Simulation summary

Calculations on rock-salt LaN (Fm-3m) (+3% biaxial strain in the (001) plane) with PBEsol+SOC yield a strain energy Es of 21.50 meV per atom and a mean in-plane normal stress in the tension-positive convention of 6.151 GPa.
Calculations on AlCuNi (P3m1, no. 156) ((101̄0) in-plane biaxial strain of +2.4%) with EAM (force field) yield a strain energy Es of 4.962 meV per atom and a mean in-plane normal stress in the tension-positive convention of 2.547 GPa.
With PET-MAD-S 1.6 (machine-learned potential), we obtain for AlInO₃ (R32, no. 155) (uniaxial ε_[11̄00] = +2.25%, ε⊥ = 0) a strain energy Es of 5.981 meV per atom and a uniaxial tensile stress (negative in compression) of 7.904 GPa.
With PET-OMat-S (machine-learned potential), we obtain for 14H-CSi (uniaxial [11̄00] strain of -0.8%) a strain energy Es of 0.981 meV per atom and a uniaxial tensile stress (negative in compression) of -3.715 GPa.
Calculations on a 2D sheet of SSeZr (both in-plane lattice constants changed by +0.5%) with GGA-PBE yield a strain energy Es of 0.560 meV per atom and an average in-plane stress (tensile positive) of 0.432 N/m.
Calculations on PbFCl-type BaBrF (uniaxial [110] strain of -2.4%) with GGA-PBEsol yield a strain energy Es of 2.638 meV per atom and a uniaxial tensile stress (negative in compression) of -1.375 GPa.
Calculations on ZrTaGe2 (Pmm2) (-2.4% uniaxial strain along [010]) with PET-OMAD-S (machine-learned potential) (remark: doubtful: it relaxed to a cell whose proportions differ from the given one's by over 8%) yield a strain energy Es of 1.033 meV per atom and a uniaxial tensile stress (negative in compression) of -1.474 GPa.
Calculations on CoFe₃Pt₄ (C2/m, no. 12) (uniaxial [001] strain of +1%) with PET-OMat-S (machine-learned potential) yield a strain energy Es of 1.096 meV per atom and a uniaxial tensile stress (negative in compression) of 2.481 GPa.